With r2SCAN+rVV10, we obtain for Kr_{i}× in TlSnCl3 (thallium trichlorostannate) [P-1] (30-atom host supercell, chemical potentials taken from the elemental phases) a formation energy of 0.86 eV.
With r2SCAN+SOC, we obtain for the (110) surface of TaWMoSi6 [I4mm] (d_slab = 6.8 Å) (remark: doubtful: it includes the strain energy of another functional's geometry) a surface energy of 2.31 J/m².
With PBEsol+DMFT, we obtain for Rh8Co [I4/mmm] (remark: not the ground state) a largest lasting moment of a d shell in the paramagnet of 0.795 μB, a largest instantaneous moment of a d shell of 1.714 μB and a mass enhancement of the quasiparticles of 1.401.
With MACE-MPA-0 (machine-learned potential), we obtain for Ta_{Ti} in Hf3TiC4 [C2/m] (site fraction 1/6) a substitution energy of -0.24 eV.